When an O atom (bonded to 3 In and 1 Zn; 3.51 Å from the defect) at an O vacancy holding two H (charge 0; as two H on metals; the missing O was bonded to 1 In and 2 Ga; nearest metals Ga at 2.0 Å, Ga at 2.0 Å, In at 2.4 Å, Zn at 2.9 Å and Zn at 3.0 Å) in a-InGaZnO4 is calculated with HSE06 on r2SCAN geometries (remark: such values missed their lab check; a learned potential made the glass), the quadrupole coupling C_Q of ¹⁷O is -3.17 MHz.
We ran HSE06 on r2SCAN geometries on an O atom (bonded to 2 In and 2 Zn; 3.74 Å from the defect) at an O vacancy holding two H (charge 0; as two H on metals; the missing O was bonded to 2 In and 2 Zn; nearest metals In at 2.1 Å, Zn at 2.2 Å, Zn at 2.3 Å, In at 2.3 Å and Zn at 3.3 Å) in amorphous ternary oxide containing indium and zinc in a mole ratio of 2 to 1 (remark: such values missed their lab check; a learned potential made the glass) and found that its quadrupole coupling C_Q of ¹⁷O is 2.57 MHz.
We ran LAK on r2SCAN geometries on an O atom (bonded to 1 In, 1 Ga and 2 Zn at 1.84 to 2.38 Å) in amorphous In-Ga-Zn-O (In:Ga:Zn = 2:1:3) (quenched, defect-free, sample ID 2) (remark: such values missed their lab check; a learned potential made the glass) and found that its quadrupole coupling C_Q of ¹⁷O is 2.00 MHz.
When an O atom (bonded to 3 In; 3.03 Å from the defect) (the higher in coupling of 2 such) at an O vacancy (charge 0; the missing O was bonded to 4 In; nearest metals In at 1.6 Å, In at 1.8 Å, In at 2.2 Å, In at 2.5 Å and In at 3.6 Å) in a-In2O3 is calculated with r2SCAN (remark: such values missed their lab check; a learned potential made the glass), the quadrupole coupling C_Q of ¹⁷O is 3.86 MHz and the field-gradient asymmetry η is 0.46.
When an O atom (neighbours Ga at 1.91 Å (which has 4 O), Zn at 2.03 Å (4 O), In at 2.11 Å (4 O), In at 2.22 Å (5 O); 2.43 Å from the defect) at an O vacancy (charge +2; the missing O was bonded to 2 In, 1 Ga and 1 Zn; nearest metals In at 2.0 Å, Zn at 2.3 Å, Ga at 2.3 Å, In at 2.7 Å and In at 3.4 Å) in amorphous In-Ga-Zn-O (In:Ga:Zn = 4:2:3) is calculated with r2SCAN (remark: such values missed their lab check; a learned potential made the glass; the structure isn't a minimum in HSE06; the sign means little, as η is near 1), the quadrupole coupling C_Q of ¹⁷O is -1.45 MHz and the field-gradient asymmetry η is 0.96.
We ran r2SCAN with semicore states on an O atom (bonded to 3 In and 1 Ga at 1.89 to 2.45 Å) in amorphous In-Ga oxide (In:Ga = 3:1) (defect-free, quenched sample 4) (remark: such values missed their lab check; a learned potential made the glass) and found that its quadrupole coupling C_Q of ¹⁷O is 3.72 MHz.
We ran LAK on r2SCAN geometries on an O atom (bonded to 5 In at 2.18 to 2.44 Å) in amorphous In-Ga-Zn oxide (In:Ga:Zn = 2:2:1) (defect-free, quenched sample 2) (remark: such values missed their lab check; a learned potential made the glass) and found that its quadrupole coupling C_Q of ¹⁷O is 2.12 MHz.
We ran HSE06 on r2SCAN geometries on an O atom (bonded to 3 In; 3.51 Å from the defect) at an O vacancy (charge +2; the missing O was bonded to 4 In; nearest metals In at 2.3 Å, In at 2.5 Å, In at 2.6 Å, In at 2.7 Å and Zn at 3.2 Å) in amorphous ternary oxide containing indium and zinc in a mole ratio of 5 to 1 (remark: such values missed their lab check; a learned potential made the glass) and found that its quadrupole coupling C_Q of ¹⁷O is 6.37 MHz.